First-principles data

According to DFT-PBEsol, Al substituting for Mg in MgGa2 (space group I4/mmm) (1 in 9) (remark: doubtful) has a density of states within about 0.4 eV of the Fermi energy of 0.395 states/eV per atom.
At the DFT (r2SCAN) level, Sn2MgCaP4O16 (space group C2/m, No. 12) shows a mean atomic volume of 12.1 Å^3/atom.
According to DFT (LDA), neutral antisite Sb on the Te sublattice (Sb_Te) (site 2 of 3) in a sheet of Sb4STe5 (40-atom host supercell) has a theoretical maximum gap around the Fermi energy of 0.467 eV and a theoretical electronic gap between occupied and empty levels of 0.000 eV.
According to optPBE-vdW, Ga4InP2N2Sb (space group Cm, No. 8) (remark: doubtful) has a density of states within about 0.4 eV of the Fermi energy of 0.100 states/eV per atom.
According to r2SCAN+D3(BJ), Lu substituting for Ca (site 2 of 2) in two-layer pseudowollastonite (CaSiO3) (space group C2/c) (1 in 6) has a substitution energy of 2.07 eV.
According to hybrid DFT (HSE06), a neutral Au-on-Mg antisite in Mg2Pd9Au (space group P4/mmm) (24-atom cell) has a density of states within about 0.4 eV of the Fermi energy of 0.655 states/eV per atom.
According to PBEsol+DMFT, P at the Ni position (P_Ni) in NiWO4 (nickel(II) tungstate) (space group P2/c, No. 13) (1 out of 4) (remark: not the ground state) has a highest long-lived on-site d-electron moment in the paramagnetic (PM) phase of 1.873 μB and a maximum instantaneous local moment of a d shell of 1.914 μB.
At the DFT (r2SCAN) level, NiCo3Pt (space group Cm, No. 8) shows a density of states within about 0.4 eV of the Fermi energy of 0.957 states/eV per atom, a near-E_F spin polarization of -67.70 %, a Hill shear modulus of 102.6 GPa, an E_Hill of 266.5 GPa, a highest spin moment of any atom of 2.022 μB and a Poisson's ratio (Hill) of 0.299.